Computed values

r2SCAN on an unrelaxed geometry taken from a crystal predicts that gaseous Fe(C7H16N3)2(tmeda) (C7H16N3 has SMILES CC(C)[N-]N=NC(C)(C)C) (from the crystal with space group C2/c, 2 formula units per primitive cell) has an energy of the S = 1 state relative to the S = 2 state of 88 kJ/mol and an energy of the S = 0 state relative to the S = 2 state of 97 kJ/mol.